| formula | case | theory | remark | result |
|---|---|---|---|---|
| gaseous SnBr | name: tin monobromide | binary-encounter-Bethe (BEB) theory on Hartree-Fock orbitals with an ωB97M-V threshold | not checked against measurements | maximum total electron-impact ionization cross section 9.09 Å²; E(σ_max) for electron-impact ionization 50 eV |
| amorphous SiO2 after drying, with 1.4 free OH/nm² and exposed, strained Si centers | surface Si atom (bonded to 4 O, and to O of the adsorbate; 1.0 Å below the adsorbate-free surface's top heavy atom; one of 2 alike) beside intact adsorbed Si(nPr)(OMe)3, adsorption density 0.69 nm⁻² | r2SCAN+rVV10 | one small patch, and a learned potential made the glass; the surface is metastable, as it has a lower form | shortest Si-O bond distance 1.66 Å; largest bonded Si–O distance 1.74 Å; r(Si_surf–O_ads) 1.87 Å |